DFT results

DFT-r2SCAN run on Mn2Co4Ga (R-3m) (remark: the magnetic order is undecided) finished: maximum magnetic moment on an individual atom = 3.31 μ_B, saturation magnetic polarisation Js = 1.65 T, absolute value of the spin polarization at EF = 9 %, energy of the lowest non-ferromagnetic order relative to the ferromagnetic state = 1 meV per magnetic atom
G₀W₀@HSE06 with spin-orbit coupling run on Rh3Ge7 (Im-3m, no. 229), start: HSE06 finished: energy margin of the topological classification (G0W0) = 0.65 eV, signed inversion gap at the G0W0 level (negative when bands are inverted) = -0.65 eV, persistent inversion energy in the single-shot GW approximation = -0.65 eV